formula	symmetry	case	functional	remark	⁷⁵As isotropic hyperfine coupling constant a_iso [MHz]	axial component T of the As-75 hyperfine tensor (A∥ = a_iso + 2T) [MHz]
cubic AsGa	-	vacancy–vacancy defect pair (V_As–V_Ga), charge -1, spin 1/2, about Cs symmetry, nucleus: As with 4 Ga at 2.45 to 2.46 Å, 6.21 Å from the atom with the most spin, mean of 2 alike	r2SCAN on HSE06 geometries	this charge is never the stable one; the isotropic part lacks core polarization; in a test radical the isotropic part was over 25% off the all-electron value	30.9	4.88
alpha-quartz O2Si	P3_221	As–F defect pair (As_Si–F_O), charge -1, spin 1/2, about C1 symmetry, nucleus: As with 3 O at 1.83 to 2.04 Å, part of the defect and with the most spin	DFT-HSE06	this charge is never the stable one; the isotropic part lacks core polarization; in a test radical the isotropic part was over 25% off the all-electron value	219	291
wurtzite AlN	-	As replacing Al (As_Al), charge -3, spin 1/2, about C1 symmetry, nucleus: As with 1 N at 2.01 Å and 2 Al at 2.52 to 2.58 Å, part of the defect and with the most spin	DFT-HSE06	this charge is never the stable one; the isotropic part lacks core polarization; in a test radical the isotropic part was over 25% off the all-electron value	101	189